When Ba(O2)5 in P4/mcc is calculated with r2SCAN+rVV10 (remark: In frozen waves, with the same functional and other k-points, the mode nearest to the one at 5 cm⁻¹ lies at 16, so that frequency is doubtful), the percent change of axes for 1 percent of volume (a) is 0.35 and the percent change of axes for 1 percent of volume (c) is 0.30.